DFT results

La6InGe2 (space group P-62m) / HSE06 hybrid DFT / formation energy per atom: -0.6 eV per atom
ScMn3Cu12 (space group P4/mmm) / MACE-MPA-0 (machine-learned potential) (remark: not the ground state) / formation energy per atom: 0.1 eV per atom
FrCs2Ag3Sb2 (space group R-3m) / PET-MAD-S 1.6 (machine-learned potential) / formation energy per atom: -0.4 eV per atom
BaZrP2 (space group P4/nmm) / SOGGA (remark: doubtful: it includes the strain energy of another functional's geometry) / formation energy per atom: -1.1 eV per atom
SnHfMoSe6 (space group P3m1) / r2SCAN+rVV10 / formation energy per atom: -0.8 eV per atom
HfPtS3Te (space group P3m1) / r2SCAN meta-GGA (remark: doubtful: it includes the strain energy of another functional's geometry) / formation energy per atom: -1.1 eV per atom
Nb3Mo2Rh (space group Cmmm) / MACE-MPA-0 (machine-learned potential) / formation energy per atom: -0.2 eV per atom
Ba2Zn2Pb (space group C2/c) / HSE06 hybrid DFT / formation energy per atom: -0.3 eV per atom
Ag6PO5Br (space group F-43m) / vdW-DF / formation energy per atom: -0.8 eV per atom
FeInO4 (space group P2_1/c) / DFT (PBEsol) / formation energy per atom: -1.2 eV per atom
SbPTe3 (space group C2/m) / HSE06+D3(BJ) (remark: doubtful: it includes the strain energy of another functional's geometry) / formation energy per atom: 0.1 eV per atom
MnCo2Ni (space group I-4m2) / r2SCAN meta-GGA / formation energy per atom: 0.0 eV per atom
Sn3Si (space group Imm2) / HSE06 hybrid DFT (remark: doubtful: it includes the strain energy of another functional's geometry) / formation energy per atom: 0.1 eV per atom
NbCo4Pt (space group F-43m) / GAM (remark: doubtful: it includes the strain energy of another functional's geometry) / formation energy per atom: -0.1 eV per atom
Sc2TeS (space group P4/mmm) / r2SCAN meta-GGA / formation energy per atom: -1.5 eV per atom
V2Re2C3 (space group C2/m) / mBEEF (remark: doubtful: it includes the strain energy of another functional's geometry) / formation energy per atom: -0.1 eV per atom
ZrSiS4 (space group I4_1/a) / DFT (PBEsol) / formation energy per atom: -1.0 eV per atom
Y4Sb3Se (space group Pmm2) / BEEF-vdW / formation energy per atom: -1.2 eV per atom
Fe4CoRh (space group F-43m) / DFT (PBEsol) / formation energy per atom: 0.1 eV per atom
Na3CrF6 (space group P-31c) / r2SCAN meta-GGA / formation energy per atom: -3.1 eV per atom
VNO5 (space group P4/nmm) / r2SCAN+D3(BJ) / formation energy per atom: -1.0 eV per atom
TaMn4Au (space group F-43m) / DFT (PBEsol) / formation energy per atom: -0.1 eV per atom
Ca2TaO4 (space group I4/mmm) / DFT-LDA (remark: doubtful: it includes the strain energy of another functional's geometry) / formation energy per atom: -3.2 eV per atom
Cd2Sn2Sb3P (space group C2) / r2SCAN meta-GGA (remark: doubtful: it includes the strain energy of another functional's geometry) / formation energy per atom: -0.1 eV per atom
Co6NiTa2Si2 (space group P3m1) / r2SCAN+rVV10 / formation energy per atom: -0.1 eV per atom
C4H7N3Se2 (space group P2_1/c) / r2SCAN+D3(BJ) / formation energy per atom: 0.0 eV per atom
Zr2MnCu (space group Immm) / optB88-vdW (remark: doubtful: it includes the strain energy of another functional's geometry) / formation energy per atom: -0.1 eV per atom
Ti6SiGe5 (space group C2) / DFT (PBEsol) / formation energy per atom: -0.7 eV per atom
Ta5NbC2As2 (space group Amm2) / r2SCAN+rVV10 (remark: doubtful: it includes the strain energy of another functional's geometry) / formation energy per atom: -0.6 eV per atom
Ru2AlB2 (space group Cmmm) / TM (remark: doubtful: it includes the strain energy of another functional's geometry) / formation energy per atom: -0.4 eV per atom
Rh4Ni2In2BC (space group I4/mmm) / HSE06 hybrid DFT (remark: doubtful: it includes the strain energy of another functional's geometry) / formation energy per atom: -0.4 eV per atom
Cu3Al3SiSe8 (space group P-4) / r2SCAN meta-GGA / formation energy per atom: -0.7 eV per atom